Calculated properties

anatase-phase TiO2, C2/c film, (112) orientation, biaxial strain of -0.5%, a ≤ b along the ideal anatase axes by r2SCAN+rVV10 (remark: not checked against measurements) => lattice constant a 3.772 Å, lattice constant b 3.772 Å, lattice constant c 9.503 Å, volume per formula unit 33.80 Å³, largest deviation of a cell angle from 90° 0.5 degrees
4-layer stack of BN in Ab Bc Ab Bc stacking, stacking order: bottom → top, anions: uppercase, applied field: D/ε0 out of plane, positive direction: up, geometry: fixed by HSE06 on r2SCAN+rVV10 geometries (remark: not checked against measurements) => calculated band gap at 0 V/nm 5.678 eV
bare Ru(0001) slab, reaction CoCp(CO)2 → Co(C5H5)(CO)* + CO* (CoCp(CO)2 = dicarbonyl(cyclopentadienyl)cobalt) at a full inhibitor layer of acetylacetone (enol) (bound by Hacac → C5H7O2* + ½ H2; 2.5 per nm²), supercell area of 1.57 nm² by r2SCAN+rVV10 (remark: not checked against measurements; the inhibitors move aside, over an unknown barrier; the top may be a constrained point on the way into the layer) => transition-state energy (relative to the separated reactants) 0.19 eV
gaseous V(NtBu)(OMe)3 by PBE0-D3(BJ) => V-N distance (centre to ligand) 1.611 Å, V-O distance (centre to ligand) 1.769 Å, intrinsic atomic orbital charge on the central V 1.39 e, Bader charge on the central V 2.18 e
monoclinic β-Ga2O3 (C2/m) with 4.17% of the Ga atoms replaced by Ge (1.6×10²¹ cm⁻³), ordered neutral dopants, site CN = 4 (O neighbors), undoped-host lattice (r2SCAN), site sym. m, w/o SOC by HSE06 on r2SCAN geometries (remark: not checked against measurements; another form is close in energy, and other methods may prefer it) => Fermi level above the conduction band edge (undoped host with as many electrons in jellium) 1.434 eV
borophosphosilicate glass (Si28B6P4O75, B:P:Si = 3:2:14), one Xe atom, at the limiting constriction of one cell, ringed by 7 Si, 1 B, 3 P and 11 O atoms, centre 2.22 Å from the nearest atom of the unperturbed matrix, nearest contact Xe–O at 2.84 Å, in the transition state by r2SCAN+rVV10 (remark: the glass is a bond-switching model) => harmonic wavenumber of the guest with the glass held still (highest mode) 150 cm-1, harmonic wavenumber of the guest with the glass held still (2nd highest mode) 60 cm-1
gas-phase ion-pair formation e⁻ + Ti(NEtMe)3 → Ti(NEtMe)2⁺ (rearranged) + NEtMe⁻ + e⁻ by ωB97M-V//ωB97X-D3(BJ) (remark: not checked against measurements) => thermochemical threshold energy at 0 K 8.17 eV
monoclinic gallium(III) oxide, Li_{Ga}, 4-fold O-coordinated Ga site, mean distance 1.84 Å, total magnetic moment 1 μB for q = -1 and 0 μB for q = -2, metastable configuration for q = -2 by DD-r2SCAN (remark: such values missed their lab check) => emission width at 0 K (electron capture at charge -1) 0.62 eV
reaction Mo((CH3)3CN)2Cl2* → Mo(CH3C(CH2)(CH3)N)((CH3)3CN)Cl2* + H* on Mo(110) precovered with 6.8 N per nm², A = 1.75 nm² by rev-vdW-DF2 (remark: this method missed its lab check on clean surfaces' barriers; the surface itself rearranges; the layer rearranges into a higher form than its reference, and a lower one may exist; it may split as it lands) => activation barrier from the adsorbed reactant 1.05 eV
amorphous In-Ga-Zn oxide (In:Ga:Zn = 4:1:1), O atom (bonded to 3 In and 1 Zn; 2.62 Å from the defect) at an O vacancy holding one H (charge -1; as H on metal; the missing O was bonded to 3 In and 1 Zn; nearest metals Zn at 1.6 Å, In at 2.1 Å, In at 2.2 Å, In at 3.6 Å and In at 3.7 Å) by HSE06 on r2SCAN geometries (remark: such values missed their lab check; a learned potential made the glass; it may ionize in a larger cell; metals trap two of the electrons, and in HSE06 such forms are almost never as stable as charge +1; includes a lasting rearrangement of the glass; the sign means little, as η is near 1) => quadrupole coupling C_Q of ¹⁷O -2.25 MHz
Si(100)-(2×1), with one OH and one H on each dimer, and every OH on the same side of the row, band of the rock of CH3 bonded to Si (mixed with the antisymmetric Si-C stretch of CH3 bonded to Si; the 3rd highest in wavenumber of 3 such; 3 modes per cell) at the reacting site after the step O-H* + SiMe3(NMe2) → O-SiMe3* + HNMe2, 1.2 nm² cell by GGA-PBEsol (remark: not checked against measurements; the product may have lower forms; rough, from few k-points) => infrared intensity (per cell, summed over both in-plane directions) 0.1 km/mol
surface decomposition of SiF3I* to SiF2I* + F* on the Si termination of tetragonal-phase MoSi2(112) by harmonic transition-state theory on optB88-vdW//rev-vdW-DF2 (remark: the same calculation in rev-vdW-DF2 missed its lab check on barriers; only an estimate, as no saddle converged) => log10 of the forward rate constant in s⁻¹ (200 °C) 4.4, log10 of the forward rate constant in s⁻¹ (300 °C) 5.7, log10 of the forward rate constant in s⁻¹ (400 °C) 6.7, log10 of the backward rate constant in s⁻¹ (300 °C, per site at unit coverages) -3.8, log10 of the reaction probability per collision from the gas (300 °C) -6.8